First-principles data

1. orthorhombic BaCaAg2Sn2 in Imm2, (100) plane strained biaxially by -2.25%: HSE06 mean density of states in a window of roughly ±0.2 eV centred on EF 0.220 states/eV per atom, total energy per atom referenced to zero strain 7.401 meV atom⁻¹, mean in-plane stress σ∥ (positive = tensile) -1.940 GPa
2. hexagonal ScHf3Zr2 in P-62m: MS-B86bl mean density of states in a window of roughly ±0.2 eV centred on EF 0.679 states/eV per atom
3. rhombohedral Fe2Ni2In in R-3m: HSE12s mean density of states in a window of roughly ±0.2 eV centred on EF 0.409 states/eV per atom, spin polarization near the Fermi level -52.46 %, max. atomic spin moment ms 3.472 μB
4. A15-type V3Ge, -0.5% uniaxial strain parallel to [001]: rVV10 mean density of states in a window of roughly ±0.2 eV centred on EF 1.577 states/eV per atom, total energy per atom referenced to zero strain 0.163 meV atom⁻¹, σ (uniaxial, tension positive) -0.794 GPa
5. cubic MgScIrNi in F-43m: r2SCAN+rVV10 mean density of states in a window of roughly ±0.2 eV centred on EF 0.351 states/eV per atom, mean Fermi speed 4.227 10⁵ m/s
6. TaSi in Immm: AM05 mean density of states in a window of roughly ±0.2 eV centred on EF 0.220 states/eV per atom, mean Fermi speed 3.600 10⁵ m/s
7. tetragonal TaNb3Se2 in P4mm, (001) plane strained biaxially by +3%: r2SCAN+D3(BJ) mean density of states in a window of roughly ±0.2 eV centred on EF 0.529 states/eV per atom, total energy per atom referenced to zero strain 35.46 meV atom⁻¹, mean in-plane stress σ∥ (positive = tensile) 9.723 GPa
8. tetragonal Hf2Al in I4/mmm: HSE06 mean density of states in a window of roughly ±0.2 eV centred on EF 0.307 states/eV per atom, mean Fermi speed 7.267 10⁵ m/s
9. tetragonal Sc3ZnAl2 in P4/mmm, (110) plane strained biaxially by +1.5%: HSEsol mean density of states in a window of roughly ±0.2 eV centred on EF 0.402 states/eV per atom, total energy per atom referenced to zero strain 5.204 meV atom⁻¹, mean in-plane stress σ∥ (positive = tensile) 2.927 GPa
10. Ti3C in R-3c: WC mean density of states in a window of roughly ±0.2 eV centred on EF 0.844 states/eV per atom
11. tetragonal YHfIr2Al in I-4m2: optB88-vdW mean density of states in a window of roughly ±0.2 eV centred on EF 0.691 states/eV per atom
12. hexagonal AgAl2B6 in P6/mmm: rSCAN mean density of states in a window of roughly ±0.2 eV centred on EF 0.171 states/eV per atom
13. trigonal TaWSi2C4 in P3m1: r²SCAN mean density of states in a window of roughly ±0.2 eV centred on EF 0.284 states/eV per atom
14. orthorhombic Ba2Pd3 in Immm, constrained to the Sr2Pd3 lattice: BEEF-vdW mean density of states in a window of roughly ±0.2 eV centred on EF 0.260 states/eV per atom
15. tetragonal Sm2ZnIn in P4/mmm: HSE06 (remark: doubtful: the cells may be in different spin or electronic states, so their differences needn't come from the stated change) mean density of states in a window of roughly ±0.2 eV centred on EF 0.630 states/eV per atom, spin polarization near the Fermi level -7.37 %, max. atomic spin moment ms 5.924 μB
16. orthorhombic WB (tungsten monoboride) in Cmcm, constrained to the CrB lattice: PBEsol mean density of states in a window of roughly ±0.2 eV centred on EF 0.294 states/eV per atom, mean Fermi speed 8.559 10⁵ m/s